{"compound": "amorphous InGaZnO4 of low density (4.75 g/cm³)", "system": "O atom (bonded to 1 In, 1 Ga and 1 Zn; 3.83 Å from the defect) at interstitial H (charge +1; as a hydroxyl; nearest metals Ga at 2.4 Å, Zn at 2.6 Å, Ga at 3.2 Å, In at 3.2 Å and Ga at 3.4 Å)", "method": "HSE06 on r2SCAN geometries", "remark": "such values missed their lab check; a learned potential made the glass; includes a lasting rearrangement of the glass", "¹⁷O quadrupolar coupling constant C_Q [MHz]": 5.33}